Calculated properties

Task: estimate the DFT (PBEsol) result for SrAgIn2Ge (I4mm).
Answer: B_0 55 GPa

Q: What does PET-MAD-S 1.6 (machine-learned potential) give for CsRbKAt3 (C2/m)?
A: The B_0 is 7 GPa.

Q: What does PET-OMat-S (machine-learned potential) give for Ag4Pb2S2Te3Se (P1)?
A: The B_0 is 37 GPa.

Task: estimate the PET-OMat-S (machine-learned potential) result for HfWZr2C4 (Pmmm).
Answer: B_0 250 GPa

Q: What does PET-MAD-S 1.6 (machine-learned potential) give for InLaYAl (F-43m)?
A: The B_0 is 53 GPa.

Q: What does MACE-MPA-0 (machine-learned potential) give for Pt4Rh6LiAu (I4/mmm)?
A: The B_0 is 188 GPa.

Task: estimate the r2SCAN+rVV10 result for Sn4S3Se3Te2 (P3m1).
Answer: B_0 32 GPa

Q: What does MACE-MPA-0 (machine-learned potential) give for TaNb2Pt3 (P4/mmm)?
A: The B_0 is 248 GPa.

Task: estimate the MACE-MPA-0 (machine-learned potential) result for CdZrSeO6 (P312).
Answer: B_0 94 GPa

Q: What does DFT (PBEsol) give for HfZrV2Si2 (I4mm)?
A: The B_0 is 169 GPa.

Q: What does PET-OMAD-S (machine-learned potential) give for CdZn3S3Se (P3m1)?
A: The B_0 is 67 GPa.

Task: estimate the MACE-MPA-0+D3(BJ) (machine-learned potential) result for Sr2Sc2O2S3 (C2/m).
Answer: B_0 65 GPa

Q: What does DFT (PBEsol) give for Ti2Sn2TeS3Se4 (P1)?
A: The B_0 is 15 GPa.

Task: estimate the SevenNet-l3i5+D3(BJ) (machine-learned potential) result for cadmium metavanadate (Amm2).
Answer: B_0 47 GPa

Task: estimate the DFT (PBEsol) result for Rb2KInI4 (P2/m).
Answer: B_0 13 GPa

Q: What does PET-MAD-S 1.6 (machine-learned potential) give for Fr2HfF6 (P-3m1)?
A: The B_0 is 19 GPa.

Task: estimate the DFT (PBEsol) result for In4GeS3 (I4/mmm).
Answer: B_0 68 GPa

Task: estimate the PET-OMat-S (machine-learned potential) result for Hf3ZrN4Se2 (Cm).
Answer: B_0 153 GPa

Q: What does DFT (PBEsol) give for In2Ga2P3Sb (R3m)?
A: The B_0 is 65 GPa.

Q: What does MACE-MPA-0+D3(BJ) (machine-learned potential) give for Zn6SeTe5 (R3)?
A: The B_0 is 52 GPa.

Q: What does MACE-MPA-0 (machine-learned potential) give for HgAsP (R3m) (remark: doubtful: it relaxed to a cell whose proportions differ from the given one's by over 8%)?
A: The B_0 is 24 GPa.

Q: What does DFT (PBEsol) give for Ca2MgS3 (P-3m1)?
A: The B_0 is 67 GPa.

Q: What does DFT (PBEsol) give for CaYTeSe (R3m)?
A: The B_0 is 60 GPa.

Q: What does PET-OMat-S (machine-learned potential) give for In3GaAsSb3 (Pm)?
A: The B_0 is 42 GPa.

Q: What does PET-OMat-S (machine-learned potential) give for Co3SiAl2 (P4/mmm)?
A: The B_0 is 185 GPa.

Task: estimate the DFT (PBEsol) result for Ti6HfSiC4 (P-6m2).
Answer: B_0 173 GPa

Task: estimate the DFT (PBEsol) result for Ba2NaAuO4 (P4/mmm).
Answer: B_0 84 GPa

Task: estimate the DFT (PBEsol) result for MnFeNiGa (F-43m).
Answer: B_0 209 GPa

Task: estimate the PET-MAD-S 1.6 (machine-learned potential) result for MgCuGaSe3 (Cm).
Answer: B_0 57 GPa

Task: estimate the DFT (PBEsol) result for MgSnP2O8 (C2/m).
Answer: B_0 83 GPa

Task: estimate the DFT (PBEsol) result for Fe3RuPt4 (I4/mmm) (remark: not the ground state).
Answer: B_0 251 GPa

Task: estimate the PET-MAD-S 1.6 (machine-learned potential) result for In3GaP3Sb (Pm).
Answer: B_0 59 GPa